{"formula": "α-cristobalite SiO2(101) surface with 4.9 single silanol groups per nm²", "case": "band of the torsion of OH bonded to Hf (one mode per cell) at the reacting site before the step O-Hf(C5H5)(NMe2)(OH)* + H2O → O-Hf(C5H5)(OH)2* + HNMe2 (earlier: HfCp(NMe2)3 binds at O-H and loses NMe2 as HNMe2, then H2O replaces the grafted group's NMe2 with OH, releasing HNMe2), simulation cell of 1.6 nm²", "xc": "rev-vdW-DF2", "remark": "such values missed their lab check in r2SCAN+rVV10; less sure, as it couples to atoms that were held", "harmonic wavenumber [cm-1]": 549}